First-principles data

We ran GGA-PBEsol on AgRu7 (P4/mmm) and found that its C33 is 404.1 GPa, its C44 is 166.9 GPa, its ν_H is 0.267, its polycrystalline P-wave velocity is 6.303 km s⁻¹, its isotropic aggregate V_S is 3.556 km s⁻¹ and its θ_D from elastic constants is 490.9 K.
When TlGeP (P3m1, trigonal) (on the lattice of AlGeP) is calculated with GGA-PBEsol (remark: without LO-TO splitting), the ω_max(Γ) is 440 1/cm.